{"formula": "LaMgNi2Ge2", "sg": "P-3m1", "xc": "anisotropic Eliashberg theory in r2SCAN", "superconducting transition temperature from anisotropic Eliashberg theory with the r2SCAN functional [K]": 8.0}
{"formula": "Gd2Mo4O15", "sg": "P-1", "xc": "HSE06, on the structure from r2SCAN+U", "high-frequency dielectric constant ε_∞": 3.64}
{"formula": "hexagonal NbFeGe", "sg": "P-62m", "xc": "r²SCAN", "shear modulus μ [GPa]": 86, "Young modulus [GPa]": 221}
{"formula": "tetragonal K2CdGeS4", "sg": "I-42m", "xc": "r2SCAN+rVV10", "bulk modulus B_0 [GPa]": 31}
{"formula": "tetragonal Ti3NbIr2", "sg": "P4mm", "xc": "r²SCAN", "net spin moment [Bohr magnetons per atom]": 0.00}
{"formula": "triclinic CuZn3InS5", "sg": "P1", "xc": "r2SCANh", "cell volume per atom [Å^3/atom]": 20.2}
{"formula": "Bi2GeS4", "sg": "R-3m", "xc": "r2SCAN+rVV10", "shear modulus μ [GPa]": 25, "Young modulus [GPa]": 62}
{"formula": "tetragonal Ba2ZnN2", "sg": "I4/mmm", "xc": "B3LYP", "formation enthalpy [eV atom⁻¹]": -0.54}